Calculated properties

Rb2KYF6 in P21/c by r2SCAN meta-GGA → slope of E$_g$ versus pressure 138 meV/GPa, computed dE_g/d ln V -4.73 eV, computed direct-gap volume deformation potential a$_V$ -4.85 eV, bulk modulus under hydrostatic loading 34.4 GPa
TeSe2 in C2/m by r2SCAN+rVV10 → slope of E$_g$ versus pressure -128 meV/GPa, computed dE_g/d ln V 2.48 eV, computed direct-gap volume deformation potential a$_V$ 1.40 eV, bulk modulus under hydrostatic loading 19.3 GPa
Mn1 O8 P2 V1 in P2$_1$/m by r2SCAN+U → slope of E$_g$ versus pressure -63.3 meV/GPa, computed dE_g/d ln V 3.18 eV, computed direct-gap volume deformation potential a$_V$ 3.24 eV, log-log slope of magnetic moment versus volume 0.01, bulk modulus under hydrostatic loading 50.2 GPa
Cs4SnO4 in P21/c by r2SCAN+rVV10 → slope of E$_g$ versus pressure 154 meV/GPa, computed dE_g/d ln V -4.31 eV, computed direct-gap volume deformation potential a$_V$ -4.57 eV, bulk modulus under hydrostatic loading 28.0 GPa
F2 O4 P1 Pa1 in Pmmn by r2SCAN+rVV10 → slope of E$_g$ versus pressure 26.9 meV/GPa, computed dE_g/d ln V -0.70 eV, computed direct-gap volume deformation potential a$_V$ -0.83 eV, bulk modulus under hydrostatic loading 26.1 GPa
scheelite-type TbCrO$_4$ by r2SCAN+U (remark: 4f levels left out; 4f moments left out) → slope of E$_g$ versus pressure -2.7 meV/GPa, computed dE_g/d ln V 0.42 eV, computed direct-gap volume deformation potential a$_V$ 0.06 eV, log-log slope of magnetic moment versus volume 0.31, bulk modulus under hydrostatic loading 159 GPa
aurivilliusite (Hg$_2$OI) by r2SCAN+rVV10 → slope of E$_g$ versus pressure -14.7 meV/GPa, computed dE_g/d ln V 0.50 eV, computed direct-gap volume deformation potential a$_V$ 0.00 eV, bulk modulus under hydrostatic loading 34.3 GPa
Bi2 Er1 I1 O4 in P4/mmm by r2SCAN meta-GGA (remark: 4f levels left out) → slope of E$_g$ versus pressure 106 meV/GPa, computed dE_g/d ln V -7.20 eV, computed direct-gap volume deformation potential a$_V$ -7.99 eV, bulk modulus under hydrostatic loading 67.8 GPa
V2SbO6 in P42nm by r2SCAN+U → slope of E$_g$ versus pressure -7.5 meV/GPa, computed dE_g/d ln V 1.74 eV, computed direct-gap volume deformation potential a$_V$ 1.94 eV, log-log slope of magnetic moment versus volume 0.27, bulk modulus under hydrostatic loading 232 GPa
O4 Rb2 Ru1 in Pnma by r2SCAN meta-GGA → slope of E$_g$ versus pressure -6.8 meV/GPa, computed dE_g/d ln V 0.16 eV, computed direct-gap volume deformation potential a$_V$ 0.14 eV, log-log slope of magnetic moment versus volume 0.04, bulk modulus under hydrostatic loading 24.2 GPa
C$_8$H$_{20}$NiO$_8$ in P$\bar{1}$ by r2SCAN+rVV10 → slope of E$_g$ versus pressure 23.3 meV/GPa, computed dE_g/d ln V -0.41 eV, computed direct-gap volume deformation potential a$_V$ -0.35 eV, log-log slope of magnetic moment versus volume -0.01, bulk modulus under hydrostatic loading 17.8 GPa
Mo3 O12 Rb2 Se1 in P6$_3$ by r2SCAN meta-GGA → slope of E$_g$ versus pressure -8.9 meV/GPa, computed dE_g/d ln V 0.33 eV, computed direct-gap volume deformation potential a$_V$ 0.34 eV, bulk modulus under hydrostatic loading 36.8 GPa